Q: What does PBEsol ΔSCF on r2SCAN+rVV10 geometries give for a surface O atom (bonded to 2 Al, and to Si of the adsorbate; 0.2 Å above the adsorbate-free surface's top heavy atom) beside reacted SiMe3(NMe2) (split into C4H12NSi (on Al and O) and CH3 (on Al)) on bare non-crystalline Al₂O₃ (adsorption density 0.90 nm⁻²) (remark: its lab check passed, but had no case like this; one small patch, and a learned potential made the glass; other products may be lower)?
A: The EB(O 1s) (adsorbate-free surface E_vac = 0, calibrated to one experimental line) is 537.60 eV and the O 1s binding energy shift relative to the substrate peak is 0.71 eV.

Task: estimate the r2SCAN ΔSCF on r2SCAN+rVV10 geometries result for an O atom (in C2H3O2; bonded to C, and to Ta of the surface) of reacted acetic acid (split into C2H3O2 (on Ta) and H (on O)) on amorphous Ta₂O₅ with 4.7 OH groups/nm² (adsorption density 0.79 nm⁻²) (remark: its lab check passed, but had no case like this; one small patch, and a learned potential made the glass; the surface is metastable, as it has a lower form; other products may be lower).
Answer: EB(O 1s) (adsorbate-free surface E_vac = 0, calibrated to one experimental line) 536.41 eV, O 1s binding energy shift relative to the substrate peak 1.18 eV, O 1s XPS shift due to initial-state effects, measured from the substrate's own peak 0.18 eV and final-state relaxation term in BE(O 1s) − BE(substrate O 1s) 1.00 eV

Q: What does r2SCAN ΔSCF on r2SCAN+rVV10 geometries give for an O atom (in C2H3O2; bonded to C, and to Ga of the surface; one of 2 alike) of the adsorbed product of the step OH* + AcOH → OAc* + H2O on OH-terminated β-Ga₂O₃(010) with 5.8 terminal and 5.8 bridging hydroxyls per nm² (adsorption density 0.73 nm⁻²) (remark: its lab check passed, but had no case like this; the product may have lower forms)?
A: The EB(O 1s) (adsorbate-free surface E_vac = 0, calibrated to one experimental line) is 537.04 eV, the O 1s binding energy shift relative to the substrate peak is 1.30 eV, the O 1s XPS shift due to initial-state effects, measured from the substrate's own peak is 0.41 eV and the final-state relaxation term in BE(O 1s) − BE(substrate O 1s) is 0.89 eV.

Task: estimate the r2SCAN ΔSCF on r2SCAN+rVV10 geometries result for an O atom (in C5HF6O2; bonded to C, and to In of the surface; accepting an H bond from O; one of 2 alike) of reacted hexafluoroacetylacetone (enol) (split into C5HF6O2 (on In) and H (on O)) on hydroxylated (111) surface of bixbyite-type In₂O₃ with a bridging OH coverage of 3.4 nm⁻² (adsorption density 0.56 nm⁻²) (remark: its lab check passed, but had no case like this; other products may be lower).
Answer: EB(O 1s) (adsorbate-free surface E_vac = 0, calibrated to one experimental line) 536.41 eV, O 1s binding energy shift relative to the substrate peak 2.54 eV, O 1s XPS shift due to initial-state effects, measured from the substrate's own peak 1.56 eV and final-state relaxation term in BE(O 1s) − BE(substrate O 1s) 0.98 eV

Q: What does HSE06 ΔSCF on r2SCAN+rVV10 geometries give for a surface O atom (bonded to H and Ti, and to Hf of the adsorbate; 0.5 Å above the adsorbate-free surface's top heavy atom) beside intact adsorbed HfCl4 on hydroxylated anatase TiO₂(001) at a terminal OH coverage of 4.7 nm⁻² (adsorption density 0.78 nm⁻²) (remark: its lab check passed, but had no case like this; the real surface's full reconstruction is left out)?
A: The EB(O 1s) (adsorbate-free surface E_vac = 0, calibrated to one experimental line) is 537.76 eV and the O 1s binding energy shift relative to the substrate peak is 2.00 eV.

Task: estimate the HSE06 ΔSCF on r2SCAN+rVV10 geometries result for a surface O atom (bonded to Si, and to W of the adsorbate; accepting 2 H bonds from N; 0.1 Å below the adsorbate-free surface's top heavy atom) beside intact adsorbed WF6 on β-Si₃N₄ (0001) facet functionalized with OH at 6.0/nm² and NH at 6.0/nm² (adsorption density 0.67 nm⁻²) (remark: its lab check passed, but had no case like this; the surface is metastable, as it has a lower form; a bond of the surface opens).
Answer: EB(O 1s) (adsorbate-free surface E_vac = 0, calibrated to one experimental line) 537.16 eV

Q: What does PBEsol ΔSCF on r2SCAN+rVV10 geometries give for an O atom (in a molecule with no bond to the surface; bonded to H and C; accepting an H bond from O, donating an H bond to O; one of 2 alike) of intact adsorbed ethylene glycol on SiO₂(101) (α-cristobalite, single SiOH: 4.9 nm⁻²) (adsorption density 0.61 nm⁻²) (remark: its lab check passed, but had no case like this)?
A: The EB(O 1s) (adsorbate-free surface E_vac = 0, calibrated to one experimental line) is 539.07 eV and the O 1s binding energy shift relative to the substrate peak is 1.12 eV.

Task: estimate the r2SCAN ΔSCF on r2SCAN+rVV10 geometries result for a surface O atom (bonded to 2 Hf, and to C of the adsorbate; level with the adsorbate-free surface's top heavy atom) beside intact adsorbed acetone on bare m-HfO₂(1̄11) surface (adsorption density 0.76 nm⁻²) (remark: its lab check passed, but had no case like this; a bond of the surface opens).
Answer: EB(O 1s) (adsorbate-free surface E_vac = 0, calibrated to one experimental line) 536.53 eV, O 1s binding energy shift relative to the substrate peak 1.05 eV, O 1s XPS shift due to initial-state effects, measured from the substrate's own peak 0.61 eV and final-state relaxation term in BE(O 1s) − BE(substrate O 1s) 0.44 eV

Q: What does HSE06 ΔSCF on r2SCAN+rVV10 geometries give for a surface O atom (bonded to In, and to B of the adsorbate; 0.1 Å above the adsorbate-free surface's top heavy atom) beside the adsorbed product of the step O-BCl2* + H2O → O-BCl(OH)* + HCl (earlier: BCl3 binds at O-H and loses Cl as HCl) on amorphous InGaZnO₄ with 6.9 OH groups/nm² (adsorption density 0.86 nm⁻²) (remark: its lab check passed, but had no case like this; one small patch, and a learned potential made the glass; the surface is metastable, as it has a lower form; the product may have lower forms)?
A: The EB(O 1s) (adsorbate-free surface E_vac = 0, calibrated to one experimental line) is 535.50 eV and the O 1s binding energy shift relative to the substrate peak is 0.96 eV.

Q: What does RPBE ΔSCF on r2SCAN+rVV10 geometries give for a surface O atom (bonded to 3 W, and to Ti of the adsorbate; 0.1 Å above the adsorbate-free surface's top heavy atom; one of 2 alike) beside the adsorbed product of the step Ti(NMe2)4 → Ti(NMe2)3* + NMe2* on p(2×1)-O/W(110) (0.5 ML, threefold hollow) (adsorption density 0.88 nm⁻²) (remark: its lab check passed, but had no case like this; the product may have lower forms)?
A: The O 1s BE (vs. EF, one-point calibration to experiment) is 531.07 eV.

Q: What does r2SCAN ΔSCF on r2SCAN+rVV10 geometries give for an O atom (bonded to C, and to Pt of the surface; accepting an H bond from O) of intact adsorbed acetylacetone (enol) on bare Pt(111) (coverage 0.94 per nm²) (remark: its lab check passed, but had no case like this)?
A: The O 1s BE (vs. EF, one-point calibration to experiment) is 530.22 eV.

Q: What does PBEsol ΔSCF on r2SCAN+rVV10 geometries give for a surface O atom (bonded to Ir, and to Ti of the adsorbate; 0.8 Å above the adsorbate-free surface's top heavy atom) beside reacted TiBr4 (split into Br3Ti (on Ir and O) and Br (on Ir)) on Ir(111), with a quarter layer of O in fcc hollows (2×2) (coverage 0.98 per nm²) (remark: its lab check passed, but had no case like this; other products may be lower)?
A: The O 1s BE (vs. EF, one-point calibration to experiment) is 529.51 eV.